DFT results

OH-terminated amorphous HfO2 (6.7 OH nm⁻²), reaction O-H* + SiMe2(NMe2)2 → O-SiMe2(NMe2)* + HNMe2 (SiMe2(NMe2)2 = bis(dimethylamino)dimethylsilane), 1.19 nm² surface unit cell; r²SCAN+rVV10 (remark: one patch of a glass that a learned potential made); Bader charge of the reacting H atom at the transition state: 0.61 e; Bader charge of the reacting Si atom at the transition state: 3.04 e; Bader charge of the reacting N atom at the transition state: -1.48 e
Kr + Rb system (two neutral atoms in free space), projectile: Rb, target: Kr at rest, energy: lab frame, scattering: classical, potential: repulsive part, state: lowest found; scalar-relativistic r²SCAN (remark: not checked against measurements); nuclear stopping cross section (at 202 eV): 535 eV Å²; nuclear stopping cross section (at 606 eV): 915 eV Å²; nuclear stopping cross section (at 2020 eV): 1540 eV Å²; nuclear stopping cross section (at 6060 eV): 2430 eV Å²
EtCpH adsorbed on Rh(211), EtCpH: 1-ethylcyclopentadiene; detailed balance with unit sticking on RPBE//rev-vdW-DF2 (remark: the same calculation in rev-vdW-DF2 missed its lab check on binding energies); log10 of the desorption rate constant in s⁻¹ (200 °C): 5.2; log10 of the desorption rate constant in s⁻¹ (300 °C): 7.5; log10 of the desorption rate constant in s⁻¹ (400 °C): 9.1
amorphous SiO2 with 4.1 OH per nm², RuO4 adsorbed on a full inhibitor layer of butanoic acid (bound by nPrCOOH + OH* → C4H7O2* + H2O; 3.4 per nm²), 1.45 nm² cell; optB88-vdW//r²SCAN+rVV10 (remark: not checked against measurements; one patch of a glass that a learned potential made; the slab has a lower form); molecular adsorption energy (negative if bound): -0.60 eV
otherwise H-covered Si(001)-2×1, band of the Ge-H stretch of GeH bonded to Ge and two Si (one mode per cell) at the reacting site after the step SiH4(g) → SiH3* + H* (at the two atoms of one dimer (bare Ge and bare Ge)), 2.4 nm² cell; PBEsol (remark: not checked against measurements; the product may have lower forms; rough, from few k-points); infrared intensity (per cell, summed over both in-plane directions): 33 km/mol
Si0.5Ge0.5(100)-(2×1), with one H on each dimer atom, etch step (*Si)2GeF2 + HF(g) → (*Si)GeF3 + *SiH (HF breaking the Ge-Si back bond; once the site has reacted with 1 HF), at a site where one Ge atom starts bonded to F at 1.74, F at 1.76, Si at 2.39, Si at 2.39 Å, 1.22 nm² cell; ωB97M-V//r²SCAN+rVV10 with a CCSD(T) cluster correction (remark: not checked against measurements; one random arrangement of the alloy); adsorption energy before reaction (negative if bound): -0.41 eV; reaction energy (from the separated reactants to the product): -0.27 eV
gaseous Zn(allyl)Me; PBE0-D3(BJ); dipole moment: 0.99 D; HOMO energy: -6.27 eV; calculated HOMO-LUMO gap: 5.86 eV; zero-point energy: 274.8 kJ/mol; standard entropy at 298 K: 372 J/(mol K); harmonic wavenumber of the strongest infrared band: 1695 cm-1
clean W(110), reaction [C2H3O2]* + Hf(OiPr)4 → OiPr* + [C2H3O2]Hf(OiPr)3* (Hf(OiPr)4 = tetraisopropoxohafnium) at a full inhibitor layer of acetic acid (bound by AcOH → C2H3O2* + ½ H2; 7.4 per nm²), 1.48 nm² supercell, gas pressure 10 Pa; transition-state theory on optB88-vdW//r²SCAN+rVV10 (remark: not checked against measurements; from a constrained structure, not a true saddle; the final products' energy is unknown; with estimated vibrations); log10 of the net rate per site in s⁻¹, ignoring competing reactions (150 °C): -77.4; log10 of the net rate per site in s⁻¹, ignoring competing reactions (250 °C): -63.7; log10 of the net rate per site in s⁻¹, ignoring competing reactions (350 °C): -54.4